r2SCAN meta-GGA gives the cubic MnGa4(100) surface (Im-3m, #229) a surface energy of 1.5 J/m².

When ZrSiO4 (I41/amd) is measured, the thermal conductivity is 0.0401 W/(cm K), or 4.01 W/(m K) (zircon, single crystal, in the basal plane, 318.7 K, natural crystal with some impurity) and the thermal conductivity is 4.05 W/(m K) (zircon, single crystal, along c, 311 K, natural mineral, high vacuum apparatus). r2SCAN meta-GGA gives ZrSiO4 (I41/amd) a lattice thermal conductivity along the a axis at 300 K from the Boltzmann transport equation with r2SCAN of 20.21 W/(m·K), a b-axis lattice thermal conductivity at 300 K from the Boltzmann transport equation with r2SCAN of 20.21 W/(m·K), a κph ∥ c (300 K, BTE, r2SCAN) of 24.15 W/(m·K), a phonon mean free path at 50% cumulative lattice thermal conductivity at 300 K (BTE, r2SCAN) of 54.3 nm, a κL (avg., isotopically pure, 300 K, r2SCAN-BTE) of 21.94 W/(m·K) and a 4ph scattering rate Γ_4ph normalised by the total rate for heat-carrying modes at 300 K (BTE with r2SCAN force constants) of 3.6 %.